Computed values

Formula & Case & Theory & Remark & Adiabatic electron affinity [eV] & Anion vertical detachment energy [eV] \\
\hline
gaseous SnH3(OH) & name: trihydrido(hydroxo)tin & ωB97M-V//ωB97X-D3(BJ) & not checked against measurements; the ion is at best metastable & -0.09 & 1.33 \\